Crystal; Symmetry; Case; measured; Method; Remark; Electron affinity (EA) [eV]
ordered In0.5Ga0.5Se; -; point defect Cd_In in a sheet, 1 out of 9; -; r2SCAN; doubtful; 5.97
Na3AsSe4(100) slab; #114; t_film = 18.6 Å; -; PBE; -; 4.79
In3Ga2P3As2; Cm; (010) surface, 4.1 Å film; -; PBE; -; 3.57
wurtzite zinc monoxide(10-10) slab; #186; t_film = 8.5 Å; electron affinity = 4.6 eV (single crystal, (10-10) face, sputtered and annealed, extrapolated to time zero after annealing, ARUPS); PBEsol; -; 4.84
GeSi3; R3m; (11-20) surface, 5.9 Å film, hydrogen-capped; -; BLYP; -; 2.92
SnHfO4(110) slab; #109; t_film = 9.7 Å; -; r2SCAN; -; 5.16
tetragonal perovskite strontium hafnium oxide(100) slab; -; t_film = 8.6 Å; -; PBEsol; -; 2.33
ordered Sc0.5In0.5N(11-20) slab; #156; t_film = 3.5 Å; -; LDA; -; 2.93